First-principles data

Task: estimate the PBEsol result for a (110) film of Pb3S2I2 (about 12 Å thick (on the ordered crystal's own axes), with Sr for the outermost Pb).
Answer: electron affinity χ 3.9 eV

Task: estimate the HSE06 result for the In2Ga3AsSb4 (010) surface (Imm2) (8.8 Å film).
Answer: electron affinity χ 4.0 eV

Q: What does BLYP give for the ScAg2InO4 (10-10) surface (P-3m1) (14.0 Å film)?
A: The electron affinity χ is 4.4 eV.

Q: What does PBEsol+D3 give for the Mg2Cd3S3Se2 (11-20) surface (R3m) (4.1 Å film)?
A: The electron affinity χ is 3.3 eV.

Q: What does r²SCAN+D3(BJ)-ATM give for the Zr2N2O (101) surface (I4/mmm) (11.3 Å film)?
A: The electron affinity χ is 2.7 eV.

Task: estimate the mBEEF result for the Hg2ZnSTe2 (100) surface (I-4m2) (10.9 Å film).
Answer: electron affinity χ 4.6 eV

Q: What does LDA give for the MgHg2Te3 (100) surface (Cmc2_1) (20.6 Å film)?
A: The electron affinity χ is 4.6 eV.

Task: estimate the r2SCAN result for the GaAl4As5 (100) surface (I-4m2) (4.0 Å film).
Answer: electron affinity χ 3.6 eV

Q: What does HISS+SOC give for the (010) surface of PbSnS2 (C2/m) (8.2 Å film) (remark: doubtful: the cells may differ in a second way, such as a distortion that only some of them made, so their differences needn't come from the stated change)?
A: The electron affinity χ is 3.5 eV.

Task: estimate the HSE06 result for the Ga2AlAs3 (100) surface (C2) (18.0 Å film).
Answer: electron affinity χ 3.9 eV

Task: estimate the PBEsol result for the wolframite-type GaNbO4 (010) surface (16.7 Å film).
Answer: electron affinity χ 4.5 eV

Q: What does HSE06 give for the Cs4RuO4 (001) surface (I4/m) (8.8 Å film) (remark: not the ground state)?
A: The electron affinity χ is 1.1 eV.

Task: estimate the r2SCAN result for the LiSrP (11-20) surface (P-6m2) (6.4 Å film).
Answer: electron affinity χ 2.8 eV

Q: What does r2SCAN give for a (11-20) film of InAl2NAs2 (about 8 Å thick (on the ordered crystal's own axes), with P for the outermost As)?
A: The electron affinity χ is 4.4 eV.

Task: estimate the PBEsol result for the (11-20) surface of Cd2Zn3S2Se3 (R3m) (4.0 Å film).
Answer: electron affinity χ 3.6 eV

Task: estimate the mTASK result for the Rb2PdI6 (101) surface (I4/m) (6.3 Å film).
Answer: electron affinity χ 4.7 eV

Q: What does mBEEF give for the Ba2HgO2Br2 (010) surface (C2/m) (6.4 Å film)?
A: The electron affinity χ is 1.9 eV.

Q: What does HSEsol give for the CsMgTlTe2 (010) surface (C2/m) (4.7 Å film)?
A: The electron affinity χ is 1.5 eV.

Q: What does MS-B86bl give for the (11-20) surface of Mg2Zn3S2Te3 (R3m) (8.4 Å film)?
A: The electron affinity χ is 3.1 eV.

Task: estimate the HSE06 result for the (110) surface of SrCaSn (F-43m) (10.9 Å film).
Answer: electron affinity χ 2.6 eV

Q: What does SCAN give for the Sr2CaP4 (010) surface (Fdd2) (12.8 Å film)?
A: The electron affinity χ is 2.2 eV.

Q: What does r2SCAN give for the (001) surface of SnGe (Pmma) (6.2 Å film, hydrogen-capped)?
A: The electron affinity χ is 4.2 eV.

Q: What does HSE06 give for the (10-10) surface of CaAgBi (P63mc) (4.2 Å film)?
A: The electron affinity χ is 3.3 eV.

Q: What does LDA give for the (100) surface plane of paratellurite (TeO2) (7.3 Å film)?
A: The electron affinity χ is 3.0 eV.

Task: estimate the PBEsol result for the NaBeP (11-20) surface (P-6m2) (9.1 Å film).
Answer: electron affinity χ 3.5 eV

Q: What does PBEsol give for the Zn4SSe3 (010) surface (Cm) (7.9 Å film)?
A: The electron affinity χ is 3.7 eV.

Q: What does sX-LDA give for a nanosheet of AuI (C2/m) (2 layers)?
A: The electron affinity χ is 3.5 eV.

Q: What does r2SCAN give for the AgInGeO4 (100) surface (I-4) (13.5 Å film)?
A: The electron affinity χ is 6.2 eV.

Q: What does HSE06 give for the BeCd2O3 (110) surface (Cmc2_1) (5.0 Å film)?
A: The electron affinity χ is 3.6 eV.

Q: What does PBEsol give for the ScSbO4 (001) surface (P2_1/c) (10.5 Å film)?
A: The electron affinity χ is 4.8 eV.

Task: estimate the HSE06 result for the HgZnSe2 (100) surface (Pna2_1) (10.7 Å film).
Answer: electron affinity χ 4.4 eV

Q: What does HISS+SOC give for the Cd2STe (010) surface (Pmc2_1) (7.5 Å film)?
A: The electron affinity χ is 3.9 eV.